Simulation summary

Calculations on ordered MnSn0.5Ge0.5 (I4mm, No. 107) with GGA-PBEsol yield a calculated energy band gap of 0.00 eV.
Calculations on HfTi3CN2 (P1, No. 1) (-2.4% uniaxial strain along [100]) with HSE yield a calculated energy band gap of 0.00 eV.
Calculations on ordered Zr0.8Ti0.2Mg (P4/mmm, No. 123) (+2% biaxial strain in the (001) plane, other dimensions held) with r²SCAN yield a calculated energy band gap of 0.00 eV.
Calculations on NbWMoS6 (P3m1, No. 156) (+3% uniaxial strain along [11-20]) with HSE06+D3(BJ) yield a calculated energy band gap of 0.00 eV.